Calculated properties

With TASK, we obtain for interstitial O near the interface of amorphous Al2O3 on amorphous SiO2 (0.9 Å into the amorphous Al2O3 from interface 2, bonded to 4 Al at charge +2, bonded to 4 Al at charge -2) (remark: one site in one model; shallow levels aren't counted; a charge that is stable in HSE06 wasn't tried in r2SCAN; the defect moves or rebonds away from this site) an equilibrium trap charge state with EF at Ev of a-Al2O3 of 0.00 e and a q at EF = E_CBM of amorphous Al2O3 of -2 e.